DFT results

Formula & Space group & System & Theory & Wavenumber of the lowest-lying optical phonon at the Brillouin zone centre (negative if imaginary) [cm-1] \\
\hline
CdLa3O & Pm-3m & +2% uniaxial strain along [110] & PET-MAD-S 1.6 (machine-learned potential) & 57.11 \\